First-principles data

GGA-PBE gives MgCuAs in P4/nmm, no. 129 a DOS within ~0.4 eV of EF of 0.090 states/eV per atom.

r²SCAN predicts that Cl_{S} in ThSiS in I4/mmm, no. 139 (1/10 substitution) has a DOS within ~0.4 eV of EF of 0.234 states/eV per atom.

GGA-PBE predicts that v_{Se}× (site 1 of 3) in Cu₂SSe in P3m1, no. 156 (cell size N_atoms = 36) has a DOS within ~0.4 eV of EF of 0.427 states/eV per atom.

r²SCAN predicts that BaPtSb in P6̄m2, no. 187 has a DOS within ~0.4 eV of EF of 0.610 states/eV per atom.